Calculations on Sn4SSeTe6 (space group Pm) with rev-vdW-DF2 yield a mean distance from the Sn site to its 6 nearest neighbours of 2.986 Å.